Q: What does r2SCAN meta-GGA give for Cu substituting for Au in Pd2AuSe3 (P-3m1) (1 in 6)?
A: The electronic density of states near the Fermi level (within about 0.4 eV) is 0.343 states/eV per atom.

Task: estimate the DFT (PBEsol) result for ordered Hf0.375Ti0.625Si (#6).
Answer: electronic density of states near the Fermi level (within about 0.4 eV) 0.367 states/eV per atom

Task: estimate the TASK result for a Zn substitutional on Ni (ZnNi) (next to 4 Al and 8 Ni) in Ni5Al3 (#65) (1/20 substitution).
Answer: electronic density of states near the Fermi level (within about 0.4 eV) 0.442 states/eV per atom

Q: What does WC give for Au substituting for Pd in ScPd (Pm-3m) (1 in 16)?
A: The electronic density of states near the Fermi level (within about 0.4 eV) is 0.730 states/eV per atom.

Q: What does DFT (PBEsol) give for a neutral Ti vacancy (VTi) (next to 7 Co and 7 Ti) in Ti4Co3 (#148) (periodic cell with 28 atoms)?
A: The electronic density of states near the Fermi level (within about 0.4 eV) is 1.153 states/eV per atom, the spin polarization near EF is 11.54 %, the total spin magnetic moment of the cell is 5.4 Bohr magnetons and the largest on-site spin moment is 0.548 Bohr magnetons.

Task: estimate the HSE06 hybrid DFT result for a neutral Ca vacancy (VCa) (next to 1 Ca, 3 La and 12 Ni) in Ca3LaNi8 (#160) (periodic cell with 36 atoms).
Answer: electronic density of states near the Fermi level (within about 0.4 eV) 0.433 states/eV per atom

Q: What does r2SCAN meta-GGA give for Co5Al5Ga (#44)?
A: The electronic density of states near the Fermi level (within about 0.4 eV) is 0.405 states/eV per atom and the Co5Ga6–Co5Al6 mixing energy (Immm endmembers as reference) is -9.294 meV/atom.

Q: What does DFT (PBEsol) give for neutral antisite Yb on the Bi sublattice (YbBi) in half-Heusler YbPdBi (periodic cell with 24 atoms)?
A: The electronic density of states near the Fermi level (within about 0.4 eV) is 6.130 states/eV per atom.

Task: estimate the MS-PBEl result for Cu3AsS4 (#215) (remark: doubtful: the average over energy may be far from the value at the Fermi level itself, and can even change the other way).
Answer: electronic density of states near the Fermi level (within about 0.4 eV) 0.347 states/eV per atom

Q: What does vdW-DF-C09 give for a Lu substitutional on In (LuIn) (6-fold site) in In3Se4 (#166) (1/12 substitution)?
A: The electronic density of states near the Fermi level (within about 0.4 eV) is 0.243 states/eV per atom.

Task: estimate the DFT (PBEsol) result for a Ge substitutional on As (GeAs) in Pd5CuAs (#123) (1/4 substitution).
Answer: electronic density of states near the Fermi level (within about 0.4 eV) 0.668 states/eV per atom

Q: What does r2SCAN meta-GGA give for MgFe3C (#221)?
A: The electronic density of states near the Fermi level (within about 0.4 eV) is 0.814 states/eV per atom, the spin polarization near EF is -59.35 % and the largest on-site spin moment is 2.429 Bohr magnetons.

Task: estimate the HSEsol result for an As substitutional on Si (AsSi) (next to 4 Co and 6 Si) in MoRuCoSi3 (#160) (1/18 substitution) (remark: doubtful: the cell isn't fully relaxed).
Answer: electronic density of states near the Fermi level (within about 0.4 eV) 0.242 states/eV per atom

Q: What does DFT (PBEsol) give for neutral antisite Co on the B sublattice (CoB) (9-fold site) in Co4B3 (#15) (periodic cell with 42 atoms)?
A: The electronic density of states near the Fermi level (within about 0.4 eV) is 1.006 states/eV per atom, the spin polarization near EF is -23.63 %, the total spin magnetic moment of the cell is 9.33 Bohr magnetons and the largest on-site spin moment is 0.987 Bohr magnetons.

Task: estimate the rVV10 result for Ta4MoSSe9 (#160).
Answer: electronic density of states near the Fermi level (within about 0.4 eV) 0.570 states/eV per atom

Task: estimate the r2SCAN meta-GGA result for Ti5Nb3CN7 (Cm).
Answer: electronic density of states near the Fermi level (within about 0.4 eV) 0.401 states/eV per atom

Q: What does r2SCAN+SOC give for a Cd substitutional on Al (CdAl) in Nb4AlC3 MAX phase (with 25% cadmium)?
A: The electronic density of states near the Fermi level (within about 0.4 eV) is 0.301 states/eV per atom.

Q: What does r2SCAN+rVV10 give for a Cd substitutional on Pd (CdPd) (site 1 of 3) in Sr2Pd4ZnP3 (#115) (1/16 substitution)?
A: The electronic density of states near the Fermi level (within about 0.4 eV) is 0.425 states/eV per atom.

Q: What does HISS give for LaScAu4In2 (#166)?
A: The electronic density of states near the Fermi level (within about 0.4 eV) is 0.352 states/eV per atom.

Q: What does rMS-RPBEl give for D024 TiPd3 (#194)?
A: The electronic density of states near the Fermi level (within about 0.4 eV) is 0.384 states/eV per atom.

Task: estimate the r2SCAN meta-GGA result for a Sn substitutional on Al (SnAl) in ScTiCu4GaAl (#123) (1/4 substitution).
Answer: electronic density of states near the Fermi level (within about 0.4 eV) 0.300 states/eV per atom

Task: estimate the r2SCAN meta-GGA result for BaSrCaTaO6 (#8).
Answer: electronic density of states near the Fermi level (within about 0.4 eV) 0.880 states/eV per atom

Q: What does r2SCAN+SOC give for a Pd substitutional on Hf (PdHf) in Hf2S (#194) (with 6.25% palladium)?
A: The electronic density of states near the Fermi level (within about 0.4 eV) is 0.428 states/eV per atom.

Q: What does DFT (PBEsol) give for a Ti substitutional on Mn (TiMn) (12-fold site) in Mn23C6 (#225) (1/23 substitution) (remark: doubtful)?
A: The electronic density of states near the Fermi level (within about 0.4 eV) is 1.156 states/eV per atom, the spin polarization near EF is 2.50 %, the total spin magnetic moment of the cell is 6.504 Bohr magnetons and the largest on-site spin moment is 1.274 Bohr magnetons.

Q: What does r2SCAN meta-GGA give for a neutral Co vacancy (next to 10 Co and 2 Ta) in TaCo8 (I4/mmm) (27-atom cell)?
A: The electronic density of states near the Fermi level (within about 0.4 eV) is 0.816 states/eV per atom, the spin polarization near EF is -57.65 %, the total spin magnetic moment of the cell is 34.27 Bohr magnetons and the largest on-site spin moment is 1.761 Bohr magnetons.

Task: estimate the HSE06 hybrid DFT result for a neutral Ag vacancy (VAg) (site 3 of 5) in Ag5CuAl4 (#6) (periodic cell with 40 atoms).
Answer: electronic density of states near the Fermi level (within about 0.4 eV) 0.218 states/eV per atom

Task: estimate the mTASK result for Co substituting for Cr in LaCr2P2 (I4/mmm) (1 in 10) (remark: doubtful).
Answer: electronic density of states near the Fermi level (within about 0.4 eV) 0.480 states/eV per atom, spin polarization near EF -21.10 %, total spin magnetic moment of the cell 23.59 Bohr magnetons and largest on-site spin moment 2.911 Bohr magnetons

Q: What does DFT-LDA give for Mo4AlS8 (#216)?
A: The electronic density of states near the Fermi level (within about 0.4 eV) is 0.526 states/eV per atom and the largest on-site spin moment is 0.001 Bohr magnetons.

Task: estimate the WC result for a neutral O vacancy (next to 1 V) in Sr4MoVO8 (Cmmm) (28-atom cell).
Answer: electronic density of states near the Fermi level (within about 0.4 eV) 0.380 states/eV per atom, spin polarization near EF 11.01 %, total spin magnetic moment of the cell 4.04 Bohr magnetons and largest on-site spin moment 1.209 Bohr magnetons

Task: estimate the HSE06 hybrid DFT result for a neutral Sb vacancy (Vac_Sb) (next to 8 Ti and 2 V) in Ti10VSb5 (#5) (periodic cell with 32 atoms) (remark: doubtful: the average over energy may be far from the value at the Fermi level itself, and can even change the other way).
Answer: electronic density of states near the Fermi level (within about 0.4 eV) 0.625 states/eV per atom

Q: What does r2SCAN meta-GGA give for TaCo6Al5 (Cmmm)?
A: The electronic density of states near the Fermi level (within about 0.4 eV) is 0.398 states/eV per atom, the spin polarization near EF is 45.46 % and the largest on-site spin moment is 0.630 Bohr magnetons.

Task: estimate the r2SCAN+rVV10 result for Cd2Sn4Se5S (#65).
Answer: electronic density of states near the Fermi level (within about 0.4 eV) 0.087 states/eV per atom and CdSn2S3–CdSn2Se3 mixing energy (I4/mmm endmembers as reference) 3.401 meV/atom